Simulation summary

When a C atom (bonded to 3 H and C; one of 2 alike) of gaseous bis(ethylcyclopentadienyl)magnesium (Mg(EtCp)2) (in the isolated-molecule limit) is calculated with RPBE ΔSCF on r²SCAN+rVV10 geometries (remark: its lab check passed, but lacked some of these elements), the EB(C 1s) (E_vac = 0, calibrated to one experimental line) is 290.22 eV and the ΔBE(C 1s) vs. gas-phase CH4 (reference C bonded to 4 H) is -0.62 eV.
When an overlayer of (CH3)3CN on Al-terminated Al3Ta(110) (A = 1.86 nm²) is calculated with rev-vdW-DF2, the φ (coverage 2.7 nm⁻²) is 3.12 eV, the φ (coverage 3.2 nm⁻²) is 3.19 eV and the φ (coverage 4.3 nm⁻²) is 3.02 eV.